| Crystal | Method | Remark | Closest Cu contact distance at the base of the step [Å] | net Bader charge at the bottom of the step [e] | Size of the Hirshfeld local spin moment at the step foot [Bohr magnetons] |
|---|---|---|---|---|---|
| Rh monomer at an A step (square microfacet) on Cu(111) | r2SCAN+rVV10 | the adatom is metastable, as it's lower once it enters or rearranges the surface | 2.44 | -0.29 | 0.00 |